According to r²SCAN, MnAuZn$_4$ (space group P6/mmm) has an Im ε$_{inter}$ at ħω = 3 eV of 13 and an Im ε$_{inter}$ at ħω = 5 eV of 6.0. At the r²SCAN level, La$_2$Pt$_5$Ga$_4$ (space group Fmmm) shows an Im ε$_{inter}$ at ħω = 0.5 eV of 67, an Im ε$_{inter}$ at ħω = 0.75 eV of 67, an Im ε$_{inter}$ at ħω = 1 eV of 37, an Im ε$_{inter}$ at ħω = 1.25 eV of 20, an Im ε$_{inter}$ at ħω = 1.5 eV of 16 and an Im ε$_{inter}$ at ħω = 2 eV of 14. According to r²SCAN, Ba$_6$MgZn$_5$ (space group Cmmm) has an Im ε$_{inter}$ at ħω = 3 eV of 3.9 and an Im ε$_{inter}$ at ħω = 5 eV of 2.4. According to r²SCAN, Ca$_2$LaAu$_3$ (space group P4/mmm) has an Im ε$_{inter}$ at ħω = 3 eV of 5.9 and an Im ε$_{inter}$ at ħω = 5 eV of 6.5. According to r2SCAN+rVV10, palladium ditelluride (PdTe$_2$) (space group P$\bar{3}$m1) has an Im ε$_{inter}$ at ħω = 3 eV of 6.2 and an Im ε$_{inter}$ at ħω = 5 eV of 3.5. According to r²SCAN, TmNiC2 (space group Amm2) has an Im ε$_{inter}$ at ħω = 0.5 eV of 3.3, an Im ε$_{inter}$ at ħω = 0.75 eV of 5.7, an Im ε$_{inter}$ at ħω = 1 eV of 5.6, an Im ε$_{inter}$ at ħω = 1.25 eV of 6.5, an Im ε$_{inter}$ at ħω = 1.5 eV of 8.6 and an Im ε$_{inter}$ at ħω = 2 eV of 15. According to r²SCAN, LaSc2Mg (space group P4mm) has an Im ε$_{inter}$ at ħω = 0.5 eV of 81, an Im ε$_{inter}$ at ħω = 0.75 eV of 53, an Im ε$_{inter}$ at ħω = 1 eV of 44, an Im ε$_{inter}$ at ħω = 1.25 eV of 30, an Im ε$_{inter}$ at ħω = 1.5 eV of 25 and an Im ε$_{inter}$ at ħω = 2 eV of 17. According to r²SCAN, MgZr3Pd12 (space group P4/mmm) has an Im ε$_{inter}$ at ħω = 3 eV of 17 and an Im ε$_{inter}$ at ħω = 5 eV of 8.3. At the r²SCAN level, HfZrMnRh (space group F$\bar{4}$3m) shows an Im ε$_{inter}$ at ħω = 3 eV of 18 and an Im ε$_{inter}$ at ħω = 5 eV of 12. At the r²SCAN level, LaRuGe$_3$ (space group I4mm) shows an Im ε$_{inter}$ at ħω = 3 eV of 14 and an Im ε$_{inter}$ at ħω = 5 eV of 11. At the r²SCAN level, MoZn (space group I4/mmm) shows an Im ε$_{inter}$ at ħω = 0.5 eV of 49, an Im ε$_{inter}$ at ħω = 0.75 eV of 39, an Im ε$_{inter}$ at ħω = 1 eV of 37, an Im ε$_{inter}$ at ħω = 1.25 eV of 32, an Im ε$_{inter}$ at ħω = 1.5 eV of 30 and an Im ε$_{inter}$ at ħω = 2 eV of 24. At the r²SCAN level, Au$_4$Be$_3$ (space group I4/mmm) shows an Im ε$_{inter}$ at ħω = 3 eV of 7.6 and an Im ε$_{inter}$ at ħω = 5 eV of 6.7. At the r²SCAN level, Y3Cu5 (space group Cmcm) shows an Im ε$_{inter}$ at ħω = 3 eV of 9.0 and an Im ε$_{inter}$ at ħω = 5 eV of 5.3. At the r²SCAN level, Li$_4$Tl$_3$Pb (space group I4/mmm) shows an Im ε$_{inter}$ at ħω = 3 eV of 0.99 and an Im ε$_{inter}$ at ħω = 5 eV of 5.0. At the r²SCAN level, NbMnNi$_2$ (space group P4/mmm) shows an Im ε$_{inter}$ at ħω = 0.5 eV of 41, an Im ε$_{inter}$ at ħω = 0.75 eV of 44, an Im ε$_{inter}$ at ħω = 1 eV of 31, an Im ε$_{inter}$ at ħω = 1.25 eV of 31, an Im ε$_{inter}$ at ħω = 1.5 eV of 41 and an Im ε$_{inter}$ at ħω = 2 eV of 38. At the r²SCAN level, Zr$_5$TaN$_6$ (space group C2/m) shows an Im ε$_{inter}$ at ħω = 0.5 eV of 53, an Im ε$_{inter}$ at ħω = 0.75 eV of 15, an Im ε$_{inter}$ at ħω = 1 eV of 6.5, an Im ε$_{inter}$ at ħω = 1.25 eV of 3.4, an Im ε$_{inter}$ at ħω = 1.5 eV of 2.0 and an Im ε$_{inter}$ at ħω = 2 eV of 1.3. According to r²SCAN, Ca8Pd2In (space group C2/m) has an Im ε$_{inter}$ at ħω = 3 eV of 4.0 and an Im ε$_{inter}$ at ħω = 5 eV of 3.7. According to r²SCAN, Fe$_4$Pt$_5$Al (space group P4/mmm) has an Im ε$_{inter}$ at ħω = 0.5 eV of 38, an Im ε$_{inter}$ at ħω = 0.75 eV of 24, an Im ε$_{inter}$ at ħω = 1 eV of 24, an Im ε$_{inter}$ at ħω = 1.25 eV of 22, an Im ε$_{inter}$ at ħω = 1.5 eV of 24 and an Im ε$_{inter}$ at ħω = 2 eV of 25. According to r2SCAN+rVV10, Nb$_2$CTeSe (space group P3m1) has an Im ε$_{inter}$ at ħω = 3 eV of 17 and an Im ε$_{inter}$ at ħω = 5 eV of 9.8. At the r²SCAN level, BaYPd2As2 (space group P-3m1) shows an Im ε$_{inter}$ at ħω = 0.5 eV of 20, an Im ε$_{inter}$ at ħω = 0.75 eV of 17, an Im ε$_{inter}$ at ħω = 1 eV of 4.1, an Im ε$_{inter}$ at ħω = 1.25 eV of 4.9, an Im ε$_{inter}$ at ħω = 1.5 eV of 9.0 and an Im ε$_{inter}$ at ħω = 2 eV of 16. At the r²SCAN level, Rh2ZnSn4 (space group R-3m) shows an Im ε$_{inter}$ at ħω = 3 eV of 14 and an Im ε$_{inter}$ at ħω = 5 eV of 8.8. According to r²SCAN, Ca3Zn8Ga (space group R3m) has an Im ε$_{inter}$ at ħω = 0.5 eV of 151, an Im ε$_{inter}$ at ħω = 0.75 eV of 89, an Im ε$_{inter}$ at ħω = 1 eV of 58, an Im ε$_{inter}$ at ħω = 1.25 eV of 44, an Im ε$_{inter}$ at ħω = 1.5 eV of 40 and an Im ε$_{inter}$ at ħω = 2 eV of 20. According to r2SCAN+rVV10, CaLa$_2$SnN (space group P4/mmm) has an Im ε$_{inter}$ at ħω = 3 eV of 12 and an Im ε$_{inter}$ at ħω = 5 eV of 8.1. According to r²SCAN, Ca2MgAl2 (space group Immm) has an Im ε$_{inter}$ at ħω = 0.5 eV of 74, an Im ε$_{inter}$ at ħω = 0.75 eV of 35, an Im ε$_{inter}$ at ħω = 1 eV of 24, an Im ε$_{inter}$ at ħω = 1.25 eV of 22, an Im ε$_{inter}$ at ħω = 1.5 eV of 23 and an Im ε$_{inter}$ at ħω = 2 eV of 10.